Computed values

| crystal | space group | case | functional | remark | result | observed |
|---|---|---|---|---|---|---|
| monoclinic Sr₂Ni₆Sn intermetallic | C2/m | - | GGA-PBEsol | - | volume per atom 16.3 A^3/atom | - |
| rhombohedral Ag₂MnSO₆ | R3 | - | r²SCAN | - | E_form -1.03 eV per atom | - |
| L21 MnCo₂Ge | - | (001) biaxial strain, ε = -0.8% | HSE | - | mean density of states in a window of roughly ±0.2 eV centred on E_F 0.356 states/eV per atom; spin polarisation in the vicinity of the Fermi level -5.68 %; largest local spin magnetic moment μ_spin 3.583 Bohr magnetons | unstrained MnCo2Ge (Fm-3m): ordered moment = 3.61 μB (for Mn, spin moment, neutron scattering) |
| AgAu3Ge | C2/c | - | GGA-PBEsol | - | mean density of states in a window of roughly ±0.2 eV centred on E_F 0.297 states/eV per atom | - |
| monoclinic strontium tin chloride Sr₂SnCl₈ | C2/m | - | r²SCAN | - | E_form -2.01 eV per atom | - |
| tetragonal V₃NP | I4/mcm | - | GGA-PBEsol | - | E_form -0.97 eV per atom | - |
| Au3Ni4In2 | C2/m | +2% biaxial strain in the (001) plane, other dimensions held | r²SCAN | - | mean density of states in a window of roughly ±0.2 eV centred on E_F 0.554 states/eV per atom; energy difference ΔE with respect to the unstrained lattice 12.76 meV/atom; mean in-plane stress σ_∥ (positive = tensile) 6.457 GPa | - |
| hexagonal BaHOBr | P6₃mc | - | DFT-LDA | doubtful | hole effective mass m_h* harmonically averaged over directions 1.796 m₀ | - |
| tetragonal VHg₅Ag₂ intermetallic | I4/mmm | - | HSE | doubtful: it includes the strain energy of another functional's geometry | E_form 0.03 eV per atom | - |
| monoclinic yttrium scandium indium nitride Y₆ScInN₈ | P2/m | (100) biaxial strain, ε = -1.5% | GGA-PBEsol | - | computed minimum direct band gap 0.350 eV | - |
| monoclinic TiNbPd₄ intermetallic | C2/m | - | MACE-MPA-0 (machine-learned potential) | - | E_form -0.52 eV per atom | - |
| trigonal Na₂Nb₂Se₃Te | P3m1 | - | GGA-PBEsol | - | bulk modulus B_0 63 GPa | - |
| trigonal Cd₂Be₄Se₃Te₃ | P3m1 | - | rSCAN | doubtful: it includes the strain energy of another functional's geometry | E_form -0.57 eV per atom | - |
| Ni2Au | P-3m1 | - | GGA-PBEsol | - | polycrystalline P-wave velocity 4.548 km/s; polycrystalline shear wave velocity 2.145 km/s; elastic Debye temperature θ_D 306.0 K | - |
| monoclinic barium strontium tungsten selenide Ba₂SrWSe₆ | C2/m | - | GW (G₀W₀@r²SCAN) | doubtful | computed bandgap energy 0.66 eV | - |
| orthorhombic hafnium iron silicide Hf₂FeSi | Pmmn | - | r²SCAN+rVV10 | doubtful: it includes the strain energy of another functional's geometry | relative energy vs. the Cmcm polymorph 29.03 meV/atom | - |
| tetragonal lead tin sulfide PbSnS₂ | P4/mmm | - | HSE | doubtful: it includes the strain energy of another functional's geometry | E_form -0.43 eV per atom | - |
| TaCoNi2 | Amm2 | +3% biaxial strain in the (001) plane | SCAN | - | reflectivity R(λ = 589 nm) 59.71 %; real part of the complex refractive index at 589 nm 4.716; k (589 nm) 3.762; real part of the complex refractive index at 193 nm 1.230; k (193 nm) 2.470 | - |
| zinc-blende BeS | F4̄3m | (111) biaxial strain, ε = -1.5% | GGA-PBEsol | - | electron effective mass 0.35 m₀ | - |
| monoclinic ordered Rb₀.₄Na₀.₆Br | C2/m | uniaxial strain ε = -1% along [001] | PET-OMat-S+D3(BJ) (machine-learned potential) | - | volume per atom 31.9 A^3/atom | - |
| orthorhombic Ce₂O₂Cl₅ | Cmmm | (010) in-plane biaxial strain of -2.25%, no out-of-plane cell relaxation | r²SCAN+D3(BJ)-ATM | - | mean density of states in a window of roughly ±0.2 eV centred on E_F 0.601 states/eV per atom; energy difference ΔE with respect to the unstrained lattice 12.89 meV/atom; mean in-plane stress σ_∥ (positive = tensile) -3.827 GPa | - |
| trigonal niobium carbide Nb₂C | P3̄m1 | - | GGA-PBEsol | - | mean density of states in a window of roughly ±0.2 eV centred on E_F 0.486 states/eV per atom | - |
| monoclinic titanium cobalt germanide Ti₂CoGe₂ | C2/m | external pressure of 15 GPa | GGA-PBEsol | - | mean density of states in a window of roughly ±0.2 eV centred on E_F 0.715 states/eV per atom | - |
| monoclinic titanium niobium tantalum carbide TiNb₂TaC₄ | P2/m | - | TM | - | mean density of states in a window of roughly ±0.2 eV centred on E_F 0.335 states/eV per atom | - |